With r2SCAN+rVV10, we obtain for the etch step *NiBr + *Br → NiBr2(g) (the Ni is an adatom, and takes Br from the terrace) on Ni(111) with 4.8 Br/nm² on the terrace (0.83 nm² surface cell) a nickel-bromine distance in the transition-state geometry, for the bond that forms of 3.02 angstrom, a Ni–Br distance at the saddle point, shorter of two bonds broken by the reaction of 2.46 angstrom, a Ni-Br distance at the transition state, a bond that the reaction breaks, longer of two of 2.56 angstrom and a lower limit of the imaginary vibrational frequency at the transition state of 77 1/cm.